Calculated properties

crystal	space group	theory	remark	alloy formation enthalpy from the I4/mmm parent compounds LiCuO and NaCuO [meV atom⁻¹]
NaLiCu2O2	Immm	r2SCAN	doubtful: the cell and its end members may not have kept one structure	46.95
ordered Na₀.₇₅Li₀.₂₅CuO	Imm2, no. 44	MACE-MPA-0 (machine-learned potential)	doubtful: the cell and its end members may not have kept one structure	30.94